Formula, Case, Theory, Remark, Ga 1s BE shift (initial state only) vs. mean Ga BE of the defect-free film [eV], "Ga 1s binding energy shift in the initial-state approximation, relative to the same atom without the defect [eV]"
amorphous indium gallium zinc oxide with an atomic ratio of In:Ga:Zn = 1:2:1, "Ga atom (bonded to 4 O; 3.62 Å from the defect) at an O vacancy holding one H (charge -1; as H on metal; the missing O was bonded to 1 In, 1 Ga and 1 Zn; nearest metals Zn at 1.7 Å, Ga at 1.9 Å, In at 2.6 Å, Ga at 3.0 Å and Ga at 3.4 Å)", r2SCAN, "not checked against measurements; a learned potential made the glass; it may ionize in a larger cell; metals trap two of the electrons, and in HSE06 such forms are almost never as stable as charge +1; without the cell's charged background, about 0.2 eV higher per unit of positive charge; with the core hole its sign may differ", -0.16, -0.09